Simulation summary

fluorinated rutile GeO2(110) surface with 5.6 terminal and 5.6 bridging F atoms per nm², etch step *GeF + *O + HF(g) + H2O(g) → *GeF-F + *O-H + H2O(g) (HF splitting its H-F bond over GeF and O, with H2O as the proton's relay), 1.07 nm² cell by RPBE//r2SCAN+rVV10 (remark: not checked against measurements; a higher saddle may lie on the way; other bonds change too; sensitive to the slab's thickness) -> activation barrier (from the adsorbed state) 1.23 eV, transition-state energy (relative to the separated reactants) 0.96 eV, reverse barrier (from an intermediate) 0.29 eV, overall barrier (largest rise from any state to a later one, desorption included) 1.23 eV
aqueous-phase ligand exchange between [Mo(OH)4(H2O)2] and HF yielding [MoF(OH)3(H2O)2] + H2O by ωB97M-V/SMD//B3LYP-D4 with no outer waters (remark: not checked against measurements, and ωB97M-V/SMD's mean absolute error on binding constants is 8.1 log units) -> log10 of the equilibrium constant at 25 °C 8.6, standard Gibbs energy of reaction at 25 °C -49.3 kJ/mol
bare W(110), reaction Hf(NMe2)4 → C8H23HfN4* + H* (by C-H scission; Hf(NMe2)4 = tetrakis(dimethylamido)hafnium) at a full inhibitor layer of pyridine (bound by pyridine → C5H4N* + ½ H2; 4.7 per nm²), 1.48 nm² cell by rev-vdW-DF2//r2SCAN+rVV10 (remark: not checked against measurements; the inhibitors move aside, over an unknown barrier) -> transition-state energy (relative to the separated reactants) 1.77 eV, activation barrier (from the adsorbed state) 2.34 eV, shift of the transition-state energy by the inhibitor (inhibited less uninhibited surface, each at its best site) 4.81 eV, reaction energy (from the separated reactants to the adsorbed products) 0.92 eV
gas-phase dissociation CuCl(NMe3) → Cu(NMe3) + Cl by ωB97M-V//ωB97X-D3(BJ) (remark: not checked against measurements) -> bond dissociation energy at 0 K 5.03 eV
wurtzite aluminum nitride (P63mc, hexagonal), beryllium-on-aluminum substitution, in its lowest form at each charge by HSE06 (remark: not checked against measurements) -> change in formation energy at a hydrostatic volume change of -1.5% (charge 0) -41 meV, change in formation energy at a hydrostatic volume change of +1.5% (charge 0) 33 meV, change in formation energy at -2% biaxial strain in the (001) plane (charge 0) -144 meV, change in formation energy at +2% biaxial strain in the (001) plane (charge 0) 121 meV, change in formation energy at -1% strain under uniaxial stress along [100] (charge 0) -24 meV, change in formation energy at +1% strain under uniaxial stress along [100] (charge 0) 23 meV
Ir(111) surface with a 1/4 ML (2×2) oxygen overlayer in fcc hollow sites, surface Ir atom (bonded to O and 9 Ir, and to C of the adsorbate; 1.0 Å below the adsorbate-free surface's top heavy atom) beside reacted CoCp(CO)2 (split into C6H5CoO (on Ir) and CO (on Ir)), coverage 0.98 per nm² by r2SCAN ΔSCF on r2SCAN+rVV10 geometries (remark: its lab check passed, but had no case like this; other products may be lower) -> core-level Ir 4f7/2 binding energy (from the Fermi level, calibrated to one measured line) 60.94 eV, core-level Ir 4f7/2 binding-energy shift (relative to the substrate's own line) 0.14 eV, initial-state part of the Ir 4f7/2 shift (relative to the substrate's own line) 0.02 eV, final-state (screening) part of the Ir 4f7/2 shift (relative to the substrate's own line) 0.12 eV
gaseous SiCl3SiClF2 by ωB97X-D3(BJ) -> dipole moment 0.65 D
SiH2 on H-terminated Si0.5Ge0.5(100)-(2×1), with one H per dimer atom, coverage 0.82 per nm², reacted: its Si on 1 Ge and 1 Si, inserted into a surface bond, and in the surface 1 Ge-Si bond opened by rev-vdW-DF2//r2SCAN+rVV10 (remark: not checked against measurements; one random arrangement of the alloy) -> reactive adsorption energy from the gas (negative if exothermic) -2.96 eV